We ran PET-OMAD-S (machine-learned potential) on N substituting for C in a sheet of Nb2CSe2 (1 in 9) and found that its substitution energy E_sub is -1.05 eV.
When tin-site aluminum (Al(Sn)) in velikite (Cu2HgSnS4) (1/4 substitution) is calculated with r2SCAN meta-GGA, the substitution energy E_sub is -1.81 eV.
We ran PET-OMAD-S (machine-learned potential) on tantalum-site hafnium (Hf(Ta)) (next to 6 N) in C1 N5 Nb4 Ta2 in Pmm2, orthorhombic (1/8 substitution) and found that its substitution energy E_sub is -0.55 eV.
We ran MACE-MPA-0 (machine-learned potential) on chromium-site tungsten (W(Cr)) (12-fold site) in C6 Cr23 in Fm-3m, cubic (1/23 substitution) and found that its substitution energy E_sub is 1.09 eV.
We ran r2SCAN meta-GGA on carbon-site selenium (Se(C)) (next to 4 Mo and 2 W) in ordered W0.5Mo0.5C in Imm2, orthorhombic (1/16 substitution) and found that its substitution energy E_sub is 2.92 eV.
When titanium-site niobium (Nb(Ti)) in titanium disilicide in P3212, trigonal (1/9 substitution) is calculated with HSE06 hybrid DFT (remark: doubtful: it includes the strain energy of another functional's geometry), the substitution energy E_sub is -0.29 eV.
When sulfur-site phosphorus (P(S)) (site 2 of 3) in ordered Ga0.75Al0.25Se0.625S0.375 in P3m1, trigonal (1/9 substitution) is calculated with r2SCAN meta-GGA (remark: doubtful: it includes the strain energy of another functional's geometry), the substitution energy E_sub is 1.87 eV.
We ran HSE06 hybrid DFT on aluminum-site mercury (Hg(Al)) (site 6 of 6) in Al6 Co1 Cu3 in P3m1, trigonal (1/18 substitution) (remark: doubtful: it includes the strain energy of another functional's geometry) and found that its substitution energy E_sub is 0.90 eV.
We ran PBEsol+D3 on lead-site indium (In(Pb)) in calcium hexafluoroplumbate(IV) in Fm-3m, cubic (1/4 substitution) (remark: doubtful: it includes the strain energy of another functional's geometry) and found that its substitution energy E_sub is 0.94 eV.
When niobium-site molybdenum (Mo(Nb)) in beta-W-type Nb3In (1/24 substitution) is calculated with TM (remark: doubtful: it includes the strain energy of another functional's geometry), the substitution energy E_sub is 0.20 eV.
We ran vdW-DF2 on silicon-site bismuth (Bi(Si)) (5-fold site) in Ca1 Cu4 Si3 in P4/mmm, tetragonal (1/12 substitution) (remark: doubtful: it includes the strain energy of another functional's geometry) and found that its substitution energy E_sub is 0.66 eV.
When indium-site gallium (Ga(In)) in Al1 In1 Mg1 Te4 in I-4, tetragonal (1/5 substitution) is calculated with HSE06 hybrid DFT (remark: doubtful: it includes the strain energy of another functional's geometry), the substitution energy E_sub is 0.08 eV.
When Cd substituting for Mg in MgRh4Zn2In in P4/mmm (1 in 4) is calculated with r2SCAN meta-GGA (remark: doubtful), the substitution energy E_sub is 0.94 eV.
When phosphorus-site selenium (Se(P)) in As1 Ca1 Ni4 P2 in P4/mmm, tetragonal (1/8 substitution) is calculated with GGA-PBEsol, the substitution energy E_sub is 0.75 eV.
We ran r2SCAN meta-GGA on antimony-site tin (Sn(Sb)) in Hf3 Sb1 in P1, triclinic (1/8 substitution) and found that its substitution energy E_sub is 0.59 eV.
We ran r2SCAN meta-GGA on aluminum-site germanium (Ge(Al)) in Al1 In2 in C2/c, monoclinic (1/8 substitution) (remark: doubtful) and found that its substitution energy E_sub is 0.31 eV.
When tellurium-site sulfur (S(Te)) (4-fold site) in Sc3 Te4 in Pbam, orthorhombic (1/16 substitution) is calculated with r2SCAN meta-GGA, the substitution energy E_sub is -1.03 eV.
When carbon-site germanium (Ge(C)) (next to 6 Zr) in ordered Hf1.5Zr1.5CN2 in P3m1, trigonal (1/6 substitution) is calculated with SevenNet-0 (machine-learned potential), the substitution energy E_sub is 2.85 eV.
We ran GGA-PBEsol on nitrogen-site carbon (C(N)) (next to 3 Mg, 1 Ti and 2 Zr) in ordered MgZr0.5Ti0.5N2 in P2/m, monoclinic (1/16 substitution) and found that its substitution energy E_sub is 3.97 eV.
When platinum-site silver (Ag(Pt)) (site 1 of 2) in Fe1 Pt3 in P4/mmm, tetragonal (1/24 substitution) is calculated with PET-OMat-S (machine-learned potential), the substitution energy E_sub is 0.72 eV.
We ran SCAN+rVV10 on molybdenum-site vanadium in Co1 Ga1 Mo1 in F-43m, cubic (1/8 substitution) (remark: doubtful: it includes the strain energy of another functional's geometry) and found that its substitution energy E_sub is -0.20 eV.
When niobium-site cerium (Ce(Nb)) in niobium(II) oxide in Pm-3m, cubic (1/12 substitution) is calculated with r2SCAN meta-GGA, the substitution energy E_sub is 0.22 eV.
When Mo substituting for Pd in Pd2B in Pnnm (1 in 16) is calculated with r2SCAN+SOC (remark: doubtful: it includes the strain energy of another functional's geometry), the substitution energy E_sub is 1.67 eV.
We ran r2SCAN+rVV10 on gold-site indium (In(Au)) (8-fold site) in Au3 Ca2 Sn1 Zn4 in C222, orthorhombic (1/9 substitution) and found that its substitution energy E_sub is 0.46 eV.
When rhodium-site cobalt (Co(Rh)) in Ge1 Rh2 Zn1 in P4/mmm, tetragonal (1/16 substitution) is calculated with PET-OMat-S (machine-learned potential), the substitution energy E_sub is 0.85 eV.
We ran GGA-PBEsol on aluminum-site germanium (Ge(Al)) in Al12 V1 in Im-3, cubic (1/24 substitution) and found that its substitution energy E_sub is -0.12 eV.
We ran r2SCAN meta-GGA on selenium-site arsenic (As(Se)) (next to 1 Be) in Be1 Mg1 Se2 in Cm, monoclinic (1/24 substitution) and found that its substitution energy E_sub is 2.71 eV.
When Ga substituting for Sn (14-fold site) in Nb4Sn3 in I4/mmm (1 in 15) is calculated with HSE06 hybrid DFT (remark: doubtful), the substitution energy E_sub is -0.22 eV.
When Al substituting for Pt in Y5Pt2Ag in Fmmm (1 in 8) is calculated with HSE06 hybrid DFT, the substitution energy E_sub is 2.26 eV.
When magnesium-site indium (In(Mg)) (site 1 of 2) in Ag1 Mg3 Pt12 in P4/mmm, tetragonal (1/6 substitution) is calculated with vdW-DF3-opt2 (remark: doubtful: it includes the strain energy of another functional's geometry), the substitution energy E_sub is 0.95 eV.
We ran rVV10 on Cl substituting for Se (site 2 of 3) in Ge4SSe3 in Pc (1 in 12) and found that its substitution energy E_sub is -0.15 eV.
When copper-site gallium (Ga(Cu)) (site 3 of 3) in Ag1 Cu3 Zn4 in P4/mmm, tetragonal (1/12 substitution) is calculated with HSE06 hybrid DFT (remark: doubtful: it includes the strain energy of another functional's geometry), the substitution energy E_sub is 0.36 eV.